Crystal; Space group; System; Method; Magnetic moment per atom [μ_B/atom]
MnCo2Ni8; No. 12; -; PBEsol; 1.03
Ba3V2O3S4; No. 173; -; r2SCAN; 0.17
TiFeSe2F2; No. 6; -; HSE06; 0.67
ZrPt5Co2; No. 139; in the ferromagnetic phase; OFR2; 0.57
Pt5Ni3; No. 119; -; HSEsol; 0.61
NbVI6; P-31m; -; rev-vdW-DF2; 0.28
BiGa2FeO6; R3; on the lattice of BiIn2FeO6; r2SCAN+rVV10; 0.50
Fe3Ir3Co8; No. 65; +3% strain along [010], no Poisson relaxation; r2SCAN; 1.88